Simulation summary

Calculations on Sc substituting for Zr in Ti2ZrMoC4 (R3m) (1 in 4) with GGA-PBEsol yield a N(E) within ~0.4 eV of EF of 0.268 states/eV per atom.

With GGA-PBEsol, we obtain for a neutral vacant titanium site (6-fold site) in BaTi2AlO6 (Cm) (simulation box of 30 atoms) (remark: doubtful: the cell, or its vacuum, may be too small for this result) a largest on-site spin moment of 0.423 μ_B.

With GGA-PBEsol, we obtain for VPd7(100) surface (I4/mmm) (9.7 Å thick layer) a net magnetization of 0.05 Bohr magnetons per atom.

With PET-OMat-S (machine-learned potential), we obtain for Cu4MnTe2Se2 (C2) a transverse elastic wave velocity in the polycrystal of 1.720 km s⁻¹ and a ΘD (elastic) of 206.7 K.

With GGA-PBEsol, we obtain for a silver-on-nickel substitution (site 1 of 3) in CrNi7 (P-6m2) (site fraction 1/21) (remark: doubtful) a M_tot per cell of 2.408 μ_B.

With r²SCAN, we obtain for neutral scandium on the zinc site in ScHfZn2 (P4/mmm) (simulation box of 32 atoms) a N(E) within ~0.4 eV of EF of 0.804 states/eV per atom.

With GGA-PBEsol, we obtain for MnFeSi2(100) surface (P21) (8.9 Å thick layer) a surface energy per unit area of 2.53 J/m2.

With HISS, we obtain for the (100) surface of K2AgVSe4 (Fddd) (7.3 Å film) a largest on-site spin moment of 2.394 μ_B.

Calculations on a niobium-on-titanium substitution (6-fold site) in Ti5PdSb2 (C2/c) (site fraction 1/20) with HSE yield a N(E) within ~0.4 eV of EF of 0.780 states/eV per atom.

Calculations on a neutral As vacancy in CaGa2As2O7 (R32) (36-atom cell) with GGA-PBEsol yield a M_tot per cell of 3 μ_B and a largest on-site spin moment of 0.540 μ_B.

Calculations on RbScS2(11-20) surface (R-3m) (5.7 Å thick layer) with WC yield an electron affinity of 2.41 eV.

Calculations on a zinc-on-cobalt substitution in CoPt3 (I4/mmm) (site fraction 1/8) with vdW-DF2 yield a N(E) within ~0.4 eV of EF of 1.279 states/eV per atom, a spin polarisation in the vicinity of the Fermi level of -24.84 %, a M_tot per cell of 18.01 μ_B and a largest on-site spin moment of 1.823 μ_B.

With mTASK, we obtain for a scandium-on-tin substitution in ilmenite-type zinc tin trioxide (25% Sc doping) a M_tot per cell of 1.001 μ_B and a largest on-site spin moment of 0.116 μ_B.

With r2SCAN+D3(BJ)-ATM, we obtain for the (001) surface of gallium orthovanadate (GaVO4) (C2/m) (6.2 Å thick layer) an IP of 7.25 eV.

With r²SCAN, we obtain for the (010) surface of KTlCu2Cl4 (I222) (11.0 Å film) a mean nearest-neighbor separation of 2.380 Å, a slab thickness between the outermost nuclei of 10.41 Å and a closest atom–atom distance of 2.112 Å.

With HSE, we obtain for a niobium-on-vanadium substitution (site 3 of 3) in V10Si6C (P-31m) (site fraction 1/20) a ΔE_sub of -0.22 eV.